optB88-vdW//rev-vdW-DF2 gives the reaction Ru(cymene)(tmm)* → Ru(cymene)* + tmm* on Ru(0001) precovered with 5.0 H per nm² (1.59 nm² cell, cymene: p-cymene, tmm: trimethylenemethane) (remark: the same calculation in rev-vdW-DF2 missed its lab check on clean surfaces' barriers; the search may have missed a lower arrangement of the layer; any barrier to entering the layer is left out; DFT didn't follow the whole path) an ETS relative to the gas-phase reactant of -0.75 eV.
RPBE//rev-vdW-DF2 gives the reaction Mo(CH2CHCH2)Cp(CO)2* → Mo(CH2CHCH2)(CO)2* + (Cp)* on Mo(110) precovered with 11.4 O per nm² (slab area 1.75 × 10⁻¹⁴ cm² per cell) (remark: the layer has a lower arrangement that the search missed; the layer rearranges into a higher form than its reference, and a lower one may exist; a lower path may have been missed; only an estimate, as no saddle converged; DFT didn't follow the whole path) an ETS relative to the gas-phase reactant of 4.70 eV.
r²SCAN+rVV10//rev-vdW-DF2 predicts that HI* dissociation into H* and I* on PF3-covered Ir(111) (PF3 coverage 2.9 nm⁻²) (slab area 1.03 × 10⁻¹⁴ cm² per cell) (remark: the same calculation in rev-vdW-DF2 missed its lab check on clean surfaces' barriers; any barrier to entering the layer is left out; the saddle is mainly another motion than the bond's breaking) has an ETS relative to the gas-phase reactant of -0.81 eV.